X2-Sc2SiO5 [C2/c] by r2SCAN => D_calc 3.51 g cm⁻³, formation energy with respect to competing phases 15 meV atom⁻¹, cohesive energy Ec 6.92 eV per atom; vs lab value: density = 3.52 g/cm³ (monoclinic C2/c, single crystal)
Te3Se [C2/m], (001) surface by r2SCAN+rVV10 => E_vac − EF 4.92 eV
Ga7LiSr2 [C222] by r2SCAN => shear modulus G 38 GPa, elastic modulus 92 GPa
Al [Fm-3m], (110)-oriented surface by r2SCAN => surface energy per unit area 1.14 J m⁻²; vs lab value: Al (fcc, Fm-3m): mean surface energy = 1.169 J/m² (polycrystal, ultrasonic measurement)
Zr3O [R-3c], temperature: 1200 by PET-MAD, by classical dynamics at 300 K => linear thermal expansion coefficient at room temperature from molecular dynamics with a universal interatomic potential 8.9 ppm/K
Cd7Hg8NiO16 [C2/m] by HSE06 => net spin moment 0.06 Bohr magnetons per atom
As2CaCuY [P6_3mc] by r2SCAN => calculated bandgap 0.00 eV
SbSe2 [C2/m] by HSE06 => calculated direct gap Eg^dir 1.74 eV
Ge15O48Sr16V [Fm-3m] by r2SCANh => calculated bandgap 1.43 eV
Mo3S4 [R-3], (10-11) surface by r2SCAN => E_vac − EF 5.26 eV
sanmartinite (O4WZn) by r2SCAN => calculated bandgap 3.29 eV
CHf4O [P2_1/c] by r2SCAN => r2SCAN full-QHA average linear CTE at room temperature 6.9 ppm/K, absolute ratio of negative- to positive-Grüneisen mode contributions to thermal expansion at room temperature, calculated with r²SCAN 0.00 %